lithium ruthenium oxide Li3RuO4 [P2/c, #13], Cl-on-O substitution (next to 5 Li and 1 Ru), 1 in 16
functional: HSE06
calculated largest eigenvalue gap in the neighborhood of the Fermi level: 2.072 eV
calculated E_gap (HOMO-LUMO): 2.072 eV
total spin magnetic moment of the cell: 1 Bohr magnetons
largest single-site spin moment (m_max): 1.736 Bohr magnetons

TaW2Mo, (010) film, about 11 Å thick (on the ordered crystal's own axes), with Ru for the outermost Mo
functional: MS-PBEl
DOS within ~0.2 eV of E_F: 0.604 states/eV per atom